Calculated properties

r2SCAN+rVV10//rev-vdW-DF2 gives SiH4 on N(CH3)2-precovered Mo(321) (3.6 N(CH3)2/nm²) (cell cross-section 1.11 nm^2) (remark: the same calculation in rev-vdW-DF2 missed its lab check on clean surfaces; an adsorbed state may be short-lived; only a state on top of the layer, and a chemisorbed one may have been missed; it may split as it lands) a ΔE_ads (negative for stable adsorption) of -0.21 eV.

rev-vdW-DF2 gives WCl5_ad on the Si termination of tetragonal WSi2(112) already bearing W adatoms at an areal density of 18.5 nm⁻² (cell cross-section 1.24 nm^2) (remark: this method missed its lab check on clean surfaces; an adsorbed state may be short-lived; it may split as it lands; the layer is metastable) a ΔE_ads (negative for stable adsorption) of -8.08 eV and a ΔE_ads relative to the clean surface (positive = weaker adsorption) of -5.19 eV.

RPBE-D3//r2SCAN+rVV10 predicts that hexafluorobutadiene adsorbed on fluorinated rutile TiO2(110), with 5.2 terminal F and 5.2 bridging F per nm² (coverage 0.87 per nm², intact) (remark: not checked against measurements; the gap nearly closes, so it's sensitive to the cell and method; depends on the slab's thickness; the surface is metastable, as it has a lower form) has a binding energy to the surface (negative if bound) of -0.32 eV.

r2SCAN+rVV10 gives InMe3 adsorbed on fluorinated rutile GeO2(110), with 5.6 terminal F and 5.6 bridging F per nm² (molecular adsorption, coverage 0.93 nm⁻²) (remark: not checked against measurements; partly dissociated, with a bond stretched by over 18%; the gap nearly closes, so it's sensitive to the cell and method; depends on the slab's thickness; at best metastable, as a reacted form is lower in r2SCAN+rVV10) a binding energy to the surface (negative if bound) of -0.84 eV.

r2SCAN+rVV10//rev-vdW-DF2 gives Ru(acac)2(CO)2 adsorbed on Ru(10-15) precovered with 5.9 Al per nm² (1.69 nm² cell, acac: acetylacetonate) (remark: the same calculation in rev-vdW-DF2 missed its lab check on clean surfaces) a ΔE_ads (negative for stable adsorption) of -5.08 eV.

rev-vdW-DF2 gives SiH3N(CH3)2 adsorbed on the PF3-precovered (2.6 nm⁻²), Ni/Si-terminated NiSi(111) surface (cell cross-section 1.16 nm^2) (remark: this method missed its lab check on clean surfaces; the layer rearranges into a higher form than its reference, and a lower one may exist; an adsorbed state may be short-lived) a ΔE_ads (negative for stable adsorption) of -1.19 eV.

rev-vdW-DF2 predicts that TiCpCl3 adsorbed on Al-terminated Al3Ti(110) precovered with 8.6 Cl per nm² (cell cross-section 1.4 nm^2) (remark: this method missed its lab check on clean surfaces; the surface itself rearranges; an adsorbed state may be short-lived; may include a further rebuilding of the surface; the layer is metastable) has a ΔE_ads (negative for stable adsorption) of -0.55 eV.

r2SCAN+rVV10//rev-vdW-DF2 predicts that AlCl adsorbed on Al/Cu-terminated θ-CuAl2(101) (remark: the same calculation in rev-vdW-DF2 missed its lab check) has a ΔE_ads (negative for stable adsorption) of -2.39 eV and an E_f [reference phases: Al(s), HCl(g), H2(g)] of -1.62 eV.

rev-vdW-DF2 predicts that CH3 adsorbed on the Si-terminated (011) surface of MnP-type RhSi (axes b < a < c) with 12.6 Si per nm² adsorbed beforehand (cell cross-section 1.58 nm^2) (remark: this method missed its lab check on clean surfaces; the search may have missed a lower arrangement of the layer) has a ΔE_ads (negative for stable adsorption) of -2.69 eV and a ΔE_ads relative to the clean surface (positive = weaker adsorption) of -0.05 eV.

r2SCAN+rVV10//rev-vdW-DF2 predicts that Mo(PF3)6 on silicon-terminated tetragonal MoSi2(112) with a pre-existing CH3 coverage of 3.6 per nm² (cell cross-section 1.65 nm^2) (remark: the same calculation in rev-vdW-DF2 missed its lab check on clean surfaces) has a ΔE_ads (negative for stable adsorption) of -0.67 eV and a ΔE_ads relative to the clean surface (positive = weaker adsorption) of -0.03 eV.

RPBE-D3//r2SCAN+rVV10 gives Hf(NEtMe)4 adsorbed on bare bixbyite In2O3(111) (molecular adsorption, coverage 0.56 nm⁻²) (remark: not checked against measurements) a binding energy to the surface (negative if bound) of -2.27 eV.

RPBE//rev-vdW-DF2 gives Si2Cl6/Cl-covered δ-Ni2Si(100) (b < a < c, Ni-terminated, 3.8 Cl/nm²) (cell cross-section 1.05 nm^2) (remark: the same calculation in rev-vdW-DF2 missed its lab check on clean surfaces; the layer rearranges into a higher form than its reference, and a lower one may exist) a ΔE_ads (negative for stable adsorption) of 0.46 eV and a ΔE_ads relative to the clean surface (positive = weaker adsorption) of 0.19 eV.